Simulation summary

CrRh$_4$ (I4/m), uniaxially strained by +0.5% along [100]
functional: DFT (r2SCAN)
cell length c: 3.799 Å
crystal density: 11.26 g/cc
average nearest-neighbor distance ⟨d$_{NN}$⟩: 2.669 Å
min. Cr–1NN distance: 2.670 Å
d$_{max}$ from Cr to its first coordination shell: 2.690 Å
average transverse strain: -0.139 %